Simulation summary

compound & symmetry & system & theory & remark & result \\
\hline
VCo2Si3 & R3m & (11-20) surface, 7.5 Å film & PBEsol & - & mean density of states in a window of roughly ±0.2 eV centred on EF 0.676 states/eV per atom \\
In3Al2PSb4 & R3m & tin substitutional on antimony (site 2 of 4), 1 in 16 & vdW-DF2 & doubtful: it includes the strain energy of another functional's geometry & ΔE_sub 0.57 eV \\